Calculated properties

reduced-density amorphous InGaZnO4 (ρ = 5.24 g cm⁻³), O atom (neighbours Ga at 1.88 Å (which has 4 O), In at 1.99 Å (4 O), Zn at 2.01 Å (4 O)), no defects, quench #3, broadening = 1 eV, energy calibrated to expt. ZnO peak; LAK with a full core hole on r2SCAN geometries (remark: not checked against measurements; a learned potential made the glass); O K-edge absorption cross section at the 1st of 3 peaks 0.37 Mb; O K-edge XAS intensity at the top of peak 2 of 3 (as a cross section) 1.04 Mb; O K-edge absorption cross section at the 3rd of 3 peaks 0.46 Mb